Q: What does RPBE+D3 give for gallium on the beryllium site in BeGeAs2 (R3m, rhombohedral) (sublattice concentration 1/7)?
A: The D(E) averaged from about 0.4 eV below to about 0.4 eV above E_F is 0.118 states/eV per atom.

Task: estimate the DFT (LDA) result for PdPt3SiGe3 (I4mm, tetragonal).
Answer: D(E) averaged from about 0.4 eV below to about 0.4 eV above E_F 0.215 states/eV per atom

Q: What does PW91 give for a neutral Si vacancy (site 2 of 2) in TaSiC2 (P3m1) (under +1.5% of biaxial strain in the (0001) plane (on the ordered crystal's own axes), 32-atom cell)?
A: The D(E) averaged from about 0.4 eV below to about 0.4 eV above E_F is 0.295 states/eV per atom.

Q: What does DFT-PBEsol give for As substituting for Si (site 2 of 2) in TaTi3Si4 (Pmmm) (6.25% As)?
A: The D(E) averaged from about 0.4 eV below to about 0.4 eV above E_F is 0.590 states/eV per atom.

Q: What does DFT-PBEsol give for Hf7ZrC8 (C2/m)?
A: The D(E) averaged from about 0.4 eV below to about 0.4 eV above E_F is 0.145 states/eV per atom.

Q: What does DFT-r2SCAN give for ThCo2Si2 (I4/mmm)?
A: The D(E) averaged from about 0.4 eV below to about 0.4 eV above E_F is 0.603 states/eV per atom and the max. atomic spin moment m_s is 0.708 Bohr magnetons.

Task: estimate the revPBE result for Si3C (Imm2).
Answer: D(E) averaged from about 0.4 eV below to about 0.4 eV above E_F 0.141 states/eV per atom

Q: What does DFT-r2SCAN give for silver on the nickel site (site 4 of 6) in ordered NiGe0.125Si0.875 (Cm, monoclinic) (12.5% Ag doping)?
A: The D(E) averaged from about 0.4 eV below to about 0.4 eV above E_F is 0.311 states/eV per atom.